DFT results

Formula & Symmetry & System & Functional & Elastic shear modulus [GPa] & Young's modulus E [GPa] \\
\hline
hexagonal LaHg$_2$ & P6/mmm & - & r2SCAN & 25 & 65 \\
elpasolite Cs$_2$LiCeBr$_6$ & - & - & r²SCAN+U & 9 & 24 \\
orthorhombic FeCo$_2$NiB$_4$ & Pmm2 & - & r2SCAN & 156.8 & 400 \\
Ti4TcSi3 & I4/mcm & - & r2SCAN & 122 & 297 \\
Cu2GaTe2I & I-4m2 & - & r²SCAN+rVV10 & 22.9 & 60 \\
Pt5Al3 & Pbam & - & PBE & 62.1 & 169 \\
ScSCl & F-43m & no spin & r²SCAN+rVV10 & 19 & 48 \\
tetragonal EuCo$_2$Ni$_2$B$_4$ & P$\bar{4}$ & - & PBE & 93 & 240 \\
Gd2CuO4 & Cmce & - & r2SCAN & 45 & 122 \\
trigonal NaThAu$_2$Ge$_2$ & P$\bar{3}$m1 & - & r2SCAN & 25 & 63 \\
orthorhombic CsSnI$_2$Br & Pnma & - & r²SCAN+rVV10 & 8 & 20 \\
VMn4CoAl2 & R3m & - & r2SCAN & 44 & 115 \\
orthorhombic Cr$_2$Ir$_3$B$_4$ & Cmmm & - & r2SCAN & 153 & 389 \\
tetragonal LaPd$_5$Al$_2$ & I4/mmm & - & PBE & 44 & 118 \\
orthorhombic Cr$_5$ReB$_4$ & Amm2 & - & r2SCAN & 195 & 482 \\
rhombohedral BaLa$_2$U$_2$O$_{10}$ & R$\bar{3}$m & - & r2SCAN & 53 & 142 \\
tetragonal ditantalum silicide (Ta$_2$Si) & I4/mcm & - & r2SCAN & 124 & 315 \\
monoclinic MgNiO$_2$(OH)$_2$ & Pm & ISPIN = 1 & r2SCAN & 100 & 245 \\
hexagonal NaAuTe & P6$_3$/mmc & - & r²SCAN+rVV10 & 13 & 36 \\
tetragonal ordered Hg$_{0.5}$Cd$_{0.5}$Te & P$\bar{4}$m2 & - & r²SCAN+rVV10 & 13 & 36 \\
WReB2 & Amm2 & no spin & r2SCAN & 156 & 410 \\
tetragonal FePd$_2$Cu$_2$Be$_5$ & P4/mmm & - & r2SCAN & 79 & 203 \\
hexagonal LaMgIn & P6$_3$/mmc & ISPIN = 1 & r2SCAN & 25.6 & 65.3 \\
monoclinic KSi$_2$As$_3$ & C2/m & - & r2SCAN & 20 & 48 \\
Li2MnO2F & C2/m & - & r²SCAN+U & 64 & 158 \\
LaCo2Ge2 & I4/mmm & - & PBE & 57.4 & 146 \\
monoclinic LaNF & C2/m & - & r²SCAN+rVV10 & 58.3 & 150 \\
cubic YRhTe & F$\bar{4}$3m & - & r2SCAN & 49 & 127 \\
monoclinic lithium aluminium chloride (LiAlCl$_4$) & P2$_1$/c & - & r²SCAN+rVV10 & 9.1 & 22.6 \\
hexagonal CaHgSn & P6$_3$mc & - & r2SCAN & 30 & 76 \\
monoclinic YPd$_2$B$_2$ & C2/c & - & r2SCAN & 56 & 151 \\
tetragonal La$_4$Ni$_7$Sn$_8$ & P$\bar{4}$2m & - & r2SCAN & 22.5 & 62 \\